Calculated properties

With HSE06 (partly with r2SCAN force constants) + T-matrix and Boltzmann transport, we obtain for a Hf substitutional on Al (HfAl) in alpha-Al₂O₃ (+1 charge state, 1 × 10²⁰ defects per cm³, excluding scattering by free carriers, isotropic average) (remark: the same calculation in r2SCAN missed its lab check on dopants that give free carriers; the defect's scattering is probably a little low; may not be converged in the phonon mesh) a lattice thermal conductivity at 300 K (with only the defect's force-constant change) of 32.4 W/(m K).
With PBEsol (partly with r2SCAN force constants) + T-matrix and Boltzmann transport, we obtain for a Ca substitutional on In (CaIn) in ZnInGaO₄ in R3m, rhombohedral (orientationally averaged, ordered configuration, 1×10²⁰ cm⁻³ defects in the -1 charge state, without scattering by free carriers) (remark: the same calculation in r2SCAN missed its lab check on dopants that give free carriers; the real, disordered material conducts heat much less well) a lattice thermal conductivity at 300 K (with only the defect's mass change) of 21.9 W/(m K).
Calculations on the O interstitial (Oᵢ) in β-Si₃N₄ (charge state 0, defect concentration 1×10²⁰ cm⁻³, orientational average) with HSE06 (partly with r2SCAN force constants) + T-matrix and Boltzmann transport (remark: the same calculation in r2SCAN missed its lab check; this method makes the pure crystal's conductivity far too high) yield a lattice thermal conductivity at 300 K (free paths limited by boundaries to 20 nm) of 20.6 W/(m K), a lattice thermal conductivity at 300 K (free paths limited by boundaries to 100 nm) of 44.8 W/(m K) and a lattice thermal conductivity at 300 K (free paths limited by boundaries to 1000 nm) of 87.7 W/(m K).
With HSE06 (partly with r2SCAN force constants) + T-matrix and Boltzmann transport, we obtain for a Gd substitutional on Ga (GdGa) in zincblende GaAs in F4̄3m, cubic (uncharged defects, concentration 1×10^20 cm^-3) (remark: the same calculation in r2SCAN missed its lab check; from a small supercell, whose images affect the defect strongly) a lattice thermal conductivity at 300 K (free paths limited by boundaries to 20 nm) of 5.52 W/(m K), a lattice thermal conductivity at 300 K (free paths limited by boundaries to 100 nm) of 9.99 W/(m K) and a lattice thermal conductivity at 300 K (free paths limited by boundaries to 1000 nm) of 14.9 W/(m K).